First-principles data

compound; symmetry; functional; mean electron mass [m_e]
ScCa2BiO6; R3; LDA; 0.94